hybrid DFT (HSE06) predicts that a neutral palladium vacancy defect in Ba8Pd3Cu (R-3m) (24-atom supercell, elemental reference states) (remark: doubtful: it includes the strain energy of another functional's geometry) has a defect formation enthalpy ΔH_f of 1.4 eV.
DFT (r2SCAN) gives La2AgNi3As4 (P-4m2) (remark: doubtful: the average over energy may be far from the value at the Fermi level itself, and can even change the other way) an electronic DOS in a window of about ±0.4 eV centered on the Fermi energy of 0.427 states/eV per atom.
DFT-PBEsol predicts that Ca substituting for Co in Co (Fm-3m) (1 in 27) has an electronic DOS in a window of about ±0.4 eV centered on the Fermi energy of 1.072 states/eV per atom, a spin polarization near E_F of -60.19 % and a largest on-site spin moment of 1.674 μB.
DFT (r2SCAN) gives Y2PdGe (P21/m) an a of 5.840 Å, a cell parameter along the b axis of 4.309 Å, a length of lattice vector c of 7.788 Å, a density of 6.439 g/cm3, an average distance from each atom to its closest neighbor of 2.857 Å and a conventional unit-cell parameter β of 110.1 deg.
r²SCAN+SOC predicts that the neutral niobium self-interstitial in Nb2CSe2 (P-3m1) (35-atom supercell, elemental reference states) (remark: doubtful: it includes the strain energy of another functional's geometry) has a defect formation enthalpy ΔH_f of 1.3 eV.
DFT (r2SCAN) predicts that ordered SrSe0.8Te0.2 (I4/m) (remark: doubtful) has an electron effective mass m* of 0.39 m₀.
DFT (LDA) predicts that a (010)-oriented ordered MgPbSe1.5Te0.5 surface (P1) (d_slab = 8.3 Å) has a computed minimum direct energy gap of 1.492 eV.
DFT-PBEsol gives a (100) film of Sr2NiO3Cl (about 8 Å thick, with Mn for the outermost Ni) an ionization potential of 3.9 eV.